{"compound": "cubic Ni2As", "space_group": "Fm-3m", "system": "(111)-oriented surface, slab thickness = 12.5 Å", "method": "HSE", "WF [eV]": 4.7}
{"compound": "hexagonal TiZnGa", "space_group": "P-6m2", "system": "(11-20)-oriented surface, slab thickness = 4.2 Å", "method": "GGA-PBEsol", "WF [eV]": 4.7}
{"compound": "CaZnAs", "space_group": "C2/m", "system": "(100) surface, 9.8 Å film", "method": "SG4", "WF [eV]": 3.1}
{"compound": "tetragonal ScRh2Si2", "space_group": "I4/mmm", "system": "(100)-oriented surface, slab thickness = 3.9 Å", "method": "GGA-PBEsol", "WF [eV]": 4.7}
{"compound": "tetragonal ordered Hf1.5Zr0.5Pd", "space_group": "P4mm", "system": "(110)-oriented surface, slab thickness = 9.3 Å", "method": "HSE", "WF [eV]": 3.7}
{"compound": "cubic Fe", "space_group": "Fm-3m", "system": "(111)-oriented surface, slab thickness = 5.9 Å", "method": "optB86b-vdW+SOC", "remark": "doubtful", "WF [eV]": 5.3, "lab value": "Fe (bcc, Im-3m): work function = 4.81 eV (single crystal, (111) face, photoemission)"}
{"compound": "rhombohedral V3Cr3Ge2", "space_group": "R32", "system": "(10-10)-oriented surface, slab thickness = 9.4 Å", "method": "HSE", "WF [eV]": 4.1}
{"compound": "CaPdNiP2", "space_group": "I-4m2", "system": "(100) surface, 6.0 Å film", "method": "r²SCAN", "WF [eV]": 3.9}
{"compound": "TbPd2Sn", "system": "(110)-oriented slab, film thickness ~10 Å", "method": "r²SCAN", "remark": "doubtful: the cell isn't fully relaxed", "WF [eV]": 3.2}
{"compound": "Gd2B3C2", "space_group": "Cmmm", "system": "(010) surface, 6.8 Å film", "method": "r²SCAN", "WF [eV]": 5.6}
{"compound": "CoGe2", "space_group": "C2/m", "system": "(100) surface, 7.2 Å film", "method": "HISS", "WF [eV]": 4.8}
{"compound": "tetragonal PdAsO4", "space_group": "I41md", "system": "(110)-oriented surface, slab thickness = 4.6 Å", "method": "HSEsol", "WF [eV]": 7.8}
{"compound": "monoclinic Y4CoAg", "space_group": "C2/c", "system": "(100)-oriented surface, slab thickness = 12.2 Å", "method": "vdW-DF-C09", "WF [eV]": 2.1}
{"compound": "Fe5Si", "space_group": "P-3m1", "system": "(10-10) surface, 10.2 Å film", "method": "GGA-PBEsol", "WF [eV]": 4.4}
{"compound": "cubic MgTaIrZn", "space_group": "F-43m", "system": "(110)-oriented surface, slab thickness = 13.3 Å", "method": "HISS", "WF [eV]": 4.4}
{"compound": "tetragonal CaCu2As2", "space_group": "P4/nmm", "system": "(100)-oriented surface, slab thickness = 6.2 Å", "method": "GGA-PBEsol", "WF [eV]": 4.4}
{"compound": "tetragonal NiAu2", "space_group": "I4/mmm", "system": "(110)-oriented surface, slab thickness = 8.0 Å", "method": "r²SCAN", "WF [eV]": 5.2}
{"compound": "tetragonal CeRh2Ge2", "space_group": "I4/mmm", "system": "(100)-oriented surface, slab thickness = 8.2 Å", "method": "HISS", "remark": "doubtful", "WF [eV]": 4.0}
{"compound": "orthorhombic LaYPt2", "space_group": "Amm2", "system": "(010)-oriented surface, slab thickness = 3.8 Å", "method": "GGA-PBEsol", "WF [eV]": 2.6}
{"compound": "tetragonal ScZr2Zn5", "space_group": "I4/mmm", "system": "(100)-oriented surface, slab thickness = 6.6 Å", "method": "GGA-PBEsol", "WF [eV]": 4.1}
{"compound": "tetragonal Tb2Pd2In", "space_group": "P4/mbm", "system": "(100)-oriented surface, slab thickness = 3.8 Å", "method": "GGA-PBEsol", "WF [eV]": 3.0}
{"compound": "orthorhombic ordered ScSe0.8S0.2", "space_group": "Immm", "system": "(010)-oriented surface, slab thickness = 5.3 Å", "method": "r²SCAN", "WF [eV]": 3.3}
{"compound": "orthorhombic Y2AgSe", "space_group": "Cmcm", "system": "(001)-oriented surface, slab thickness = 4.1 Å", "method": "HSE", "WF [eV]": 3.2}
{"compound": "Mn2AlO6", "system": "(10-10)-oriented slab, around 8 Å in thickness, indices relative to the ordered structure's axes, outermost Mn exchanged for Zn", "method": "r²SCAN", "remark": "doubtful", "WF [eV]": 6.6}